Computed values

[PBEsol] Bi2P2Te3 (C2/m): calculated bandgap = 0.00 eV